DFT results

Task: estimate the r2SCAN meta-GGA result for Mg2CdHgSe4 in Pm (+0.5% biaxial strain in the (100) plane).
Answer: longest distance from Hg to its first shell of neighbours 3.192 Å and strain normal to the (100) plane -0.424 %

Task: estimate the r2SCAN meta-GGA result for Cd$_{3}$HgO$_{4}$ in #47 (+3% uniaxial strain along [010]).
Answer: longest distance from Hg to its first shell of neighbours 2.431 Å and mean transverse strain -1.039 %

Q: What does r2SCAN meta-GGA give for Pt3Au6ZnHg2 in Cmm2 (+1% biaxial strain in the (100) plane)?
A: The longest distance from Hg to its first shell of neighbours is 3.061 Å and the strain normal to the (100) plane is -1.500 %.

Task: estimate the r2SCAN meta-GGA result for HgCd$_{2}$Se$_{3}$ in #9 (-0.75% biaxial strain in the (001) plane).
Answer: longest distance from Hg to its first shell of neighbours 2.673 Å and strain normal to the (001) plane 0.678 %